formula; symmetry; system; method; remark; result
N₂H₃I₃; P2₁/m; germanium dopant on a nitrogen site (4-fold site), 1 in every 8 substituted; r2SCAN+rVV10; doubtful; "net magnetic moment of the simulation cell (spin only) 0.002 μB; maximum local spin moment 0.000 μB"
Ga₇BAs₄Sb₄; Amm2; indium dopant on a gallium site (site 3 of 5), 1 in every 14 substituted; r2SCAN; -; "cell length a 4.112 Å; b-axis lattice constant 8.221 Å; lattice constant c 23.33 Å; ⟨d⟩ from the doped site to its 4 NNs 2.645 Å; change in average atomic volume 1.433 %"
ZrTi₃Ta₄Ge₄; Amm2; -; r2SCAN; -; computed band-gap energy 0.00 eV
MgHfZn₂; Fm3̄m; -; r2SCAN; -; cell length a 6.495 Å